DFT results

Compound; Symmetry; Theory; Specific heat c_v at 298 K [kJ/(kg K)]
KSmF4; No. 62; r²SCAN; 0.501
SrBi2SnS6; No. 146; r²SCAN+rVV10; 0.287
ordered Hf0.5Zr0.5S2; No. 12; r²SCAN+rVV10; 0.339
NaGdO2; I41/amd; r²SCAN; 0.402
Ti2FeNiSb2; R3m; r²SCAN; 0.301
CaAg2MgF6; P21/c; r²SCAN; 0.560
chalcopyrite MgSnP2; -; r²SCAN; 0.431
MgCdTeSe; No. 9; r²SCAN+rVV10; 0.276